First-principles data

InGaZnO4 in the amorphous state, In atom (bonded to 7 O; 3.76 Å from the defect) at an O vacancy (charge 0; the missing O was bonded to 1 In, 1 Ga and 2 Zn; nearest metals Ga at 1.5 Å, Zn at 1.7 Å, In at 2.3 Å, Zn at 2.6 Å and Zn at 3.3 Å)
functional: LAK on r2SCAN geometries
remark: such values missed their lab check, which had only other elements; a learned potential made the glass
C_Q(¹¹⁵In): 262 MHz